Calculated properties

TM run on Mn5Ni6Al (Immm) finished: total magnetic moment per atom = 1.83 μB per atom
PBEsol+SOC run on VCu3 (P63/mmc) finished: total magnetic moment per atom = 0.00 μB per atom
r2SCAN run on UGeSe (I4/mmm), ε_[001] = +1.5%, uniaxial finished: total magnetic moment per atom = 0.70 μB per atom
WC run on TiTaV2O6 (R3) finished: total magnetic moment per atom = 0.43 μB per atom
r2SCAN run on Ti2FeAuCo2Al2 (P-4m2), +0.75% biaxial strain in the (001) plane finished: total magnetic moment per atom = 0.15 μB per atom
r2SCAN run on Ru3CoCu6Al2 (Cm), under uniaxial strain of +4.5% in the [010] direction, other dimensions fixed finished: total magnetic moment per atom = 0.24 μB per atom
LAK run on NbRuCoTi (F-43m) (remark: not the ground state) finished: total magnetic moment per atom = 0.43 μB per atom
PBEsol run on Mn5Co6Zn (Cmmm) finished: total magnetic moment per atom = 1.59 μB per atom
MS-PBEl run on Mn2Pd3Ge (P-3m1), 6 GPa finished: total magnetic moment per atom = 1.47 μB per atom
rMS-RPBEl run on Ta3TiMn8Ga4 (Pm-3m) (remark: doubtful) finished: total magnetic moment per atom = 0.56 μB per atom
rSCAN run on pyrochlore Lu2Ru2O7 finished: total magnetic moment per atom = 0.36 μB per atom
LDA run on FePd7 (Fm-3m), +2.25% biaxial strain in the (110) plane finished: total magnetic moment per atom = 0.62 μB per atom
r2SCAN run on Mn2Co5Pt (P4mm), +1% biaxial strain parallel to (110) finished: total magnetic moment per atom = 2.08 μB per atom
r2SCAN run on Mn13Co2 (C2/m), 5 GPa (remark: doubtful) finished: total magnetic moment per atom = 0.12 μB per atom
PBEsol run on Sc4Mn2Fe2Si3Ge (Pm), -3% biaxial strain parallel to (010) finished: total magnetic moment per atom = 0.44 μB per atom
PBEsol run on Co2Cu4AgPt (Pmm2) finished: total magnetic moment per atom = 0.46 μB per atom